Within DFT-r2SCAN, the (10-11) face of CaMg2Sb2 in P-3m1 (17.7-Å-thick slab) is found to have a surface energy of 0.83 J/m².